Simulation summary

crystal, symmetry, system, theory, surface formation energy [J m-2]
K2PbSnBr2Cl4, P21/c, (100) face, r2SCAN+rVV10, 0.2
KCaAgSnO4, P21/c, (201) face, r2SCAN+rVV10, 0.9
defect chalcopyrite ZnAl2Se4, -, (100) face, r2SCAN+rVV10, 0.7
pyrochlore Sm2Zr2O7, -, (111) face, DFT (r2SCAN), 1.1